Simulation summary

[r2SCAN] Ba3Au4 in R-3, Pt substituting for Au (site 1 of 3), 1 in 16: substitution energy E_sub = -0.27 eV
[HSE06] Cs₂NbOCl₅ in I4mm, No. 107, Br-for-Cl substitution (BrCl) (site 1 of 2), sublattice concentration 1/20: calculated largest gap near E_F = 3.120 eV, calculated gap between the highest occupied and lowest unoccupied levels = 3.120 eV
[EAM (force field)] Ti₅Co₆Cu in Immm, No. 71 (remark: doubtful: it relaxed to a cell whose proportions differ from the given one's by over 8%; without LO-TO splitting): top zone-centre optical mode = 312 cm-1
[HSE06] In₅N₃As₂(11-20) slab in R-3m, No. 166, 3.5 Å thick film: calculated bandgap = 1.07 eV
[r2SCAN+D3(BJ)] BaTiV₂O₈(10-10) slab in P-3m1, No. 164, 4.8 Å thick film: ionization potential = 4.19 eV
[r2SCAN] ZnO in I4cm, No. 108, Ga-for-Zn substitution (GaZn), sublattice concentration 1/16: a = 6.392 Å, cell parameter along the c axis = 5.211 Å, average nearest-neighbor distance at the 4-coordinate dopant site = 1.878 Å, volume change per atom = 0.549 %
[r2SCAN] In₅Al₃P₃As₅ in Pm, No. 6, neutral As-on-P antisite defect (AsP) (next to 3 Al and 1 In), 32-atom supercell, referenced to the pure elements: defect formation enthalpy ΔH_f = 0.04 eV
[r2SCAN] Cs₂PdSeTe in Imm2, No. 44: a = 3.975 Å, unit-cell parameter b = 11.07 Å, cell parameter along the c axis = 8.160 Å
[PBEsol] WRh₂(010) slab in Pnma, No. 62, 4.3 Å thick film: near-Fermi-level density of states (DOS, window half-width ≈ 0.2 eV) = 1.164 states/eV per atom
[PBEsol] HfNb₂Ge(001) slab in Cmcm, No. 63, 8.1 Å thick film: calculated bandgap = 0.00 eV
[r2SCAN] BaCu₂InS₄ in I-42m, No. 121, Al-for-In substitution (AlIn), sublattice concentration 1/4: near-Fermi-level density of states (DOS, window half-width ≈ 0.4 eV) = 0.366 states/eV per atom
[vdW-DF2] La4YSe5 in I4/mmm, (110) surface, 11.9 Å film: E_vac − E_F = 2.90 eV